{"formula": "5:1:3 amorphous In-Ga-Zn oxide (In:Ga:Zn atomic ratio)", "xc": "DD-PBE0", "remark": "a learned potential made the glass", "high-frequency relative permittivity (ε∞)": 3.92}
{"formula": "α-cristobalite SiO2(101) with 4.9 F per nm²", "xc": "r2SCAN on r2SCAN+rVV10 geometries", "electronic relative permittivity at the centre of a thin slab, normal to its plane": 2.2}
{"formula": "a-InSbO_x (In:Sb = 5:1)", "xc": "DD-PBE0", "remark": "a learned potential made the glass; not checked against measurements", "high-frequency relative permittivity (ε∞)": 4.00}